First-principles data

Formula	Space group	Functional	Remark	Top optical phonon [cm-1]
Hf₃Se₅Te	P3m1	r²SCAN+D3(BJ)	without LO-TO splitting	228
ScNbS₄	C2/m	DFT (r2SCAN)	without LO-TO splitting	465